Calculated properties

α-cristobalite SiO2(101) with a single-silanol density of 4.9 nm⁻², band of the Si-O stretch of OH bonded to Si (mixed with the motion of the slab's own bonds; the higher in wavenumber of 2 such; 2 modes per cell) at the reacting site after the step O-H* + Mo(NtBu)2(NMe2)2 → O-Mo(NtBu)2(NMe2)* + HNMe2, simulation cell of 1.6 nm²
functional: DFT (PBEsol)
remark: the product may have lower forms
average length of the bonds undergoing the stretching vibration: 1.628 angstrom